Calculated properties

O at a subsurface interstitial site of the Al/Rh-terminated RhAl(110) surface, most favorable subsurface site in the 2.15–4.3 Å depth range for the most weakly adsorbed atom at a coverage of 5.3 O atoms per nm² (4 per supercell), the rest left on the surface by r2SCAN+rVV10 on rescaled rev-vdW-DF2 geometries (remark: the same calculation in rev-vdW-DF2 missed its lab check on pure metals) -> energy relative to O on the surface 3.80 eV
H-covered GaN(0001)-2×2 with N adatoms, neutral Sc atom on Ga's site, 1.05 nm² cell by ωB97M-V//r2SCAN+rVV10 (remark: r2SCAN+rVV10 missed its lab check) -> segregation energy from the fifth atomic layer to the top atomic layer (a covered site) (negative if favourable) 0.66 eV, segregation energy from the fifth atomic layer to the top atomic layer (a site that bears an adatom) (negative if favourable) -0.84 eV, segregation energy from the fifth atomic layer to the third atomic layer (negative if favourable) -0.66 eV
a vacancy of Mo in free-standing monolayer 2H-MoTe2 by HSE (remark: may be a broken-symmetry spin state; such sites, shapes and spins missed their lab check) -> net spin moment (charge -1) 1 μB
B at the Σ7 (321)/[-111] symmetric tilt GB in bcc W, one impurity atom per 0.94 nm² by r²SCAN (remark: only its sign was checked against measurements) -> Rice-Wang change in the work of separation per solute atom (negative if embrittling) (solute at its most stable site on either fracture surface) 0.77 eV, change in the work of separation per area (solute at its most stable site on either fracture surface) 0.13 J/m²
bare cubic TaN(100), distorted, O atom (in CO; bonded to C, and to Ta of the surface) of reacted CO (turned into CNO (with N from the slab, on Ta)), coverage 0.65 per nm² by PBEsol ΔSCF on r2SCAN+rVV10 geometries (remark: its lab check passed, but had no case like this; the thin slab distorts; the surface is metastable, as it has a lower form; includes a rearrangement of the slab; the slab is probably too thin, so it may be 0.4 eV off; other products may be lower) -> core-level O 1s binding energy (from the Fermi level, calibrated to one measured line) 533.54 eV
Gd-doped antipolar orthorhombic Pbca Hf0.5Zr0.5O2 with 6.25% Gd on the cation sites and 1.56% charge-compensating O vacancies on the O sites, in-plane lattice fixed to the polar phase's (111) plane at -1% biaxial strain, most stable orientation of this phase, one Hf15Zr15Gd2O63 special quasirandom structure by r2SCAN+rVV10 -> effective coordination number of Gd 6.4, mean bond length of Gd 2.281 Å, effective coordination number of Hf 6.8, mean bond length of Hf 2.127 Å, effective coordination number of Zr 6.7, mean bond length of Zr 2.139 Å
fluorinated bixbyite In2O3(111), with 3.4 F per nm², reaction In* + F* + SiBr4(g) → InBr* + SiFBr3(g) at a top In atom (originally bonded to 3 O and 3 F), 1.78 nm² cell by HSE06-D3(BJ)//r2SCAN+rVV10 (remark: not checked against measurements) -> reaction energy of the ligand's uptake -1.22 eV
3C-SiC in F-43m, substitutional Cd on the Si site, net charge: +1, unpaired electrons: 3, free-carrier scattering omitted by PBEsol (partly with r2SCAN force constants) + T-matrix and Boltzmann transport (remark: the same calculation in r2SCAN missed its lab check on dopants that give free carriers; the defect's scattering is probably a little low; leaves out scattering by the defect's spin or reorientation; may not be converged in the phonon mesh; from a small supercell, whose images affect the defect strongly; sensitive to a small gap between the defect's levels) -> threshold defect concentration (lowering the lattice thermal conductivity at 300 K by 10%) 1.9e+18 cm⁻³, threshold defect concentration (lowering the lattice thermal conductivity at 300 K by 50%) 4.6e+19 cm⁻³
hexagonal Co in P63/mmc, free-standing 0.86 nm diameter [10-10] nanowire, 24 atoms/cell by r2SCAN on rescaled PBEsol geometries (remark: a lower magnetic state may have been missed) -> largest atomic magnetic moment 2.08 μB, lowest atomic magnetic moment (negative if opposed to the largest) 1.86 μB, net sum of the atomic magnetic moments (per 24-atom cell) 46.80 μB
reaction 1/2 [ScCl3]2(g) + 9 Al(CH3)2Cl(g) → Al3Sc(s) + 6 Al(CH3)Cl2(g) + 12 CH3(g) by RPBE//rev-vdW-DF2 (remark: this method missed its lab check, putting depositions too far uphill) -> electronic reaction energy 21.10 eV, reaction free energy with each gas at 1 bar (200 °C) 15.02 eV, reaction free energy with each gas at 1 bar (300 °C) 13.97 eV, reaction free energy with each gas at 1 bar (400 °C) 12.94 eV
freestanding (111)-oriented ZrO2 thin film 4 cation layers thick, cut from the ferroelectric orthorhombic Pca2_1 phase, polar along c, added OH⁻/H⁺ ion pairs at 1 per 46 Å² cell, anion on the positive face and cation on the negative by r2SCAN+rVV10 (remark: not checked against measurements) -> surface energy (mean of both faces, relative to the crystal and free H2O at 0 K) 1.17 J/m2, energy relative to the bulk monoclinic (P21/c) phase and free H2O at 0 K 450.8 meV per cation, energy of the crystal that it was cut from relative to the bulk monoclinic (P21/c) phase 34.8 meV per cation, energy change from the bare film (per pair of charges put on the faces, taking up H2O, negative if favorable) -2.233 eV
Si(111) with one H on each top Si atom, etch step (*Si)3SiF + HF(g) + NH3(g) → (*Si)2SiF2 + *SiH + NH3(g) (HF breaking the Si-Si back bond, with NH3 as the proton's relay), surface area of 1.15 nm² per cell by rev-vdW-DF2//r2SCAN+rVV10 (remark: r2SCAN+rVV10 missed its lab check on barriers; a higher saddle may lie on the way; the saddle covers only a later part of the step) -> activation barrier (from the adsorbed state) 1.49 eV, transition-state energy (relative to the separated reactants) 0.57 eV